DFT results

Crystal	Case	Functional	Electron mobility parallel to the electric field (Monte Carlo) [cm2/V·s]
4H-carborundum	bands: hse06, direction: fastest, kelvin: 300, field: 100, length: 50	ensemble Monte Carlo (on r2SCAN's valleys corrected by HSE06)	1300